Calculated properties

trigonal Ba2 C1 F2 N2 in P-3m1 by DFT-r2SCAN => electron band mass 0.61 mₑ
orthorhombic S7 Ta1 Y3 in Cmcm by DFT-PBEsol (remark: doubtful) => electron band mass 0.31 mₑ
rhombohedral Al1 Ga5 In1 Sb7 in R3m by DFT-HSE06 => electron band mass 0.04 mₑ
HfGe2Si3N8 in R-3m by DFT-r2SCAN => electron band mass 0.28 mₑ